Computed values

1. RuPd3Ge4 (Pm): GGA-PBEsol volume per atom 15.4 Å^3/atom
2. Ca2Ag2Zn (C2/m): PET-OMat-S (machine-learned potential) volume per atom 24.4 Å^3/atom